At the rev-vdW-DF2//r2SCAN+rVV10 level, the etch step (*Si)3SiF + HF(g) → (*Si)2SiF2 + *SiH (HF breaking the Si-Si back bond) on Si(111) with a full layer of H, one on each top Si atom (1.15 nm² cell) (remark: not checked against measurements) shows a ΔE_ads before reaction (negative if bound) of -0.27 eV and an E(product) − E(separated reactants) of -0.51 eV.